Simulation summary

TiNbVO6 (Cm) / HSE06, on the structure from r2SCAN / high-frequency dielectric constant ε∞: 5.74
Ta3FeBi2O12 (#7) / HSE06, on the structure from r2SCAN+U / high-frequency dielectric constant ε∞: 5.37
AlNd3S6 (#36) / HSEsol / high-frequency dielectric constant ε∞: 5.63 / lowest zone-center optical phonon frequency: 69 cm-1 / wavenumber of the highest vibrational mode at the Brillouin zone center with TO–LO splitting: 479 cm-1
CuTa2O6 (P21/c) / HSE06, on the structure from r2SCAN+U / high-frequency dielectric constant ε∞: 4.88
TiMgCuNaO4 (#11) / r2SCAN+U / high-frequency dielectric constant ε∞: 4.57 / lowest zone-center optical phonon frequency: 62 cm-1 / wavenumber of the highest vibrational mode at the Brillouin zone center with TO–LO splitting: 765 cm-1 / wavenumber of the lowest infrared-active vibration: 86 cm-1 / birefringence in the static limit: 6.53
VZr11O24 (#1) / HSE06, on the structure from r2SCAN+U / high-frequency dielectric constant ε∞: 4.60
Sn5CdRh4NbSc4Li5 (#82) / r2SCANh / high-frequency dielectric constant ε∞: 18.21 / lowest zone-center optical phonon frequency: 93 cm-1 / wavenumber of the highest vibrational mode at the Brillouin zone center with TO–LO splitting: 404 cm-1
BeS2 (#205) / HSE06 / high-frequency dielectric constant ε∞: 7.71 / lowest zone-center optical phonon frequency: 189 cm-1 / wavenumber of the highest vibrational mode at the Brillouin zone center with TO–LO splitting: 542 cm-1
Mn4Sb2S7 (#2) / PBEsol+U, on the structure from r2SCAN+rVV10 / high-frequency dielectric constant ε∞: 12.43
Ta2AlO6 (#136) / HSE06, on the structure from r2SCAN / high-frequency dielectric constant ε∞: 5.89
TiPb2GeO6 (#225) / HSE06 / high-frequency dielectric constant ε∞: 6.09 / lowest zone-center optical phonon frequency: -42 cm-1 / wavenumber of the highest vibrational mode at the Brillouin zone center with TO–LO splitting: 803 cm-1
VO2F (#9) / r2SCAN / high-frequency dielectric constant ε∞: 4.14 / lowest zone-center optical phonon frequency: 89 cm-1 / wavenumber of the highest vibrational mode at the Brillouin zone center with TO–LO splitting: 1030 cm-1 / average polar-mode frequency ⟨ω⟩: 173 cm-1
LiBTe2 (I-42d) / HSE06 / high-frequency dielectric constant ε∞: 6.97 / lowest zone-center optical phonon frequency: 64 cm-1 / wavenumber of the highest vibrational mode at the Brillouin zone center with TO–LO splitting: 574 cm-1
SnSbSeSF (#12) / HSE06+D3 / high-frequency dielectric constant ε∞: 9.64 / lowest zone-center optical phonon frequency: 22 cm-1 / wavenumber of the highest vibrational mode at the Brillouin zone center with TO–LO splitting: 368 cm-1 / birefringence in the layer plane: 0.707
La2SrO4 (#122) / r2SCAN / high-frequency dielectric constant ε∞: 4.55 / lowest zone-center optical phonon frequency: 70 cm-1 / wavenumber of the highest vibrational mode at the Brillouin zone center with TO–LO splitting: 525 cm-1 / average polar-mode frequency ⟨ω⟩: 153 cm-1
TiFeBiCaO6 (#146) / HSE06, on the structure from r2SCAN+U / high-frequency dielectric constant ε∞: 5.68